* pristine Si(001)(2×1), band of the antisymmetric deformation of CH3 bonded to Si (2 modes per cell) at the reacting site after the step SiH3CH3(g) → SiH2CH3* + H* (at neighbouring atoms of two dimers in one row (bare Si and bare Ge)), 2.4 nm² cell: r²SCAN+rVV10 (remark: the product may have lower forms) min. harmonic freq. in the band 1432 cm^-1, maximum harmonic wavenumber among the band's modes 1439 cm^-1
* Pt(111)/w-Al0.67Sc0.33N(0001)/Pt(111) capacitor in short circuit, 8 cation planes thick, ordered alloy with zigzag chains of the rarer cation, fcc Pt strained to fit the film, abrupt single-domain model, with 1/3 N removed for each outermost cation at its top interface, polarized away from the top interface: RPBE on r²SCAN+rVV10 geometries (remark: not checked against measurements) out-of-plane internal field E_int in the film (positive if parallel to the polarization) 3.1 MV/cm
* dissociation of SiF3I* into SiF3* and I* on Si-terminated hexagonal MoSi2(10-11): harmonic transition-state theory on rev-vdW-DF2 (remark: this method missed its lab check on barriers) lg(k_fwd/s⁻¹) at 200 °C 8.2, lg(k_fwd/s⁻¹) at 300 °C 8.9, lg(k_fwd/s⁻¹) at 400 °C 9.4, log10 of the reactive sticking probability at 300 °C -4.6
* ZrSi2 (space group Cmcm), Si vacancy, site of multiplicity 4 and symmetry m2m, lowest such form found: RPBE + dilute-defect thermodynamics (remark: the same calculation in r2SCAN missed its lab check on diffusion in compounds) effective defect formation energy E_f,eff from the local Arrhenius slope of concentration at 300 °C, stoichiometric compound 1.02 eV, effective defect formation energy E_f,eff from the local Arrhenius slope of concentration at 300 °C, off-stoichiometric with 0.2 at.% excess Si 1.53 eV, effective defect formation energy E_f,eff from the local Arrhenius slope of concentration at 300 °C, off-stoichiometric with 0.2 at.% excess Zr 0.00 eV
* gaseous AlH(NEtMe), name: (ethylmethylamido)hydridoaluminium: PBE0-D3(BJ)//ωB97X-D3(BJ) (remark: not checked against measurements) vertical IE 7.40 eV, adiabatic ionization energy 6.28 eV, vertical electron affinity 0.51 eV, adiabatic electron affinity EA_ad 0.99 eV, anion VDE 1.25 eV
* Σ9 (111)/(-1-15)[1-10] asymmetric tilt grain boundary in CsCl-type NiAl: DFT-PBEsol (remark: not checked against measurements) grain boundary energy per unit area 0.993 J/m2
* isolated neutral In–Ta atom pair, lowest electronic state found, head-on collision, by centre-of-mass energy: scalar-relativistic r²SCAN (remark: not checked against measurements) closest-approach distance at 300 eV 0.975 Å, closest-approach distance at 1000 eV 0.734 Å, closest-approach distance at 3000 eV 0.540 Å
* zircon (ZrSiO4), O vacancy neighboring H at an interstitial site, in its lowest form at each charge: DFT-HSE06 (remark: the supercell may bias an open shell's anisotropy; not checked against measurements) formation enthalpy change ΔHf of the defect (q = -2, EF = E_VBM) at -1.5% hydrostatic volumetric strain 48 meV, formation enthalpy change ΔHf of the defect (q = -2, EF = E_VBM) at +1.5% hydrostatic volumetric strain -76 meV, change in defect formation energy at -2% biaxial strain in the (001) plane for charge state -2, with the Fermi level at the VBM -102 meV, change in defect formation energy at +2% biaxial strain in the (001) plane for charge state -2, with the Fermi level at the VBM -53 meV, E_form(ε = -1%) − E_form(ε = 0), uniaxial σ ∥ [100], q = -2, EF = EV, lowest-energy orientation -59 meV, E_form(ε = +1%) − E_form(ε = 0), uniaxial σ ∥ [100], q = -2, EF = EV, lowest-energy orientation -39 meV